Simulation summary

C6H7BrO3 (space group P212121), H vacancy / HSE (remark: further charges may be stable) / (0/+1) defect level above the top of the valence band: 0.28 eV / (0/+1) defect level below the bottom of the conduction band: 5.09 eV / (-1/0) defect level above the top of the valence band: 3.44 eV / (-1/0) defect level below the bottom of the conduction band: 1.92 eV
C₂₂H₂₀CuN₄O₆ (space group P1̄, no. 2), (110) facet, outermost layer H (out of C₂H), subsurface 2 H (out of C₂H₃), C (out of CH₂), H (out of OH₂), OH (out of OH₂), C, C, H, O, 2 H (out of CH₂), C₂H (out of C₂H₃), C₂H, 2 C (out of C₂H) and CN / r2SCAN+rVV10 / outward shift δz of outer H atoms with respect to mid-slab: -0.37 Å
dirubidium tungstate (Rb₂WO₄) (space group C2/m, no. 12), (100) facet, outermost layer Rb, subsurface O, from the bulk band edges / HSE / EA: -0.47 eV
β-gallium sesquioxide, pair made of sulfur incorporated on the oxygen sublattice and nitrogen incorporated on the oxygen sublattice / r²SCAN (remark: N_O–S_O(+5) may not be converged; the host may rearrange around N_O–S_O(+5)) / (+3/+5) defect level above the top of the valence band: 0.03 eV